Calculated properties

Crystal	Symmetry	Functional	Remark	Result
hexagonal Zr4AsN2S	P-6m2	r²SCAN	-	resistivity from phonons at 300 K (in the basal plane) 32.05 μΩ cm; resistivity from phonons at 300 K (along c) 64.40 μΩ cm; electron-phonon coupling constant λ 0.736; electrons' mean free path at 300 K 4.374 nm
tetragonal AuCuCa2N	P4/mmm	r²SCAN	-	resistivity from phonons at 300 K (in the basal plane) 28.77 μΩ cm; resistivity from phonons at 300 K (along c) 8.644 μΩ cm; electron-phonon coupling constant λ 0.282; electrons' mean free path at 300 K 9.843 nm
La2FeAlO6	I4/m	optB86b-vdW+SOC	not the ground state	net moment 0.26 μB per atom
tetragonal PdPtHf4	P4/mmm	TM	-	energy of formation -0.61 eV per atom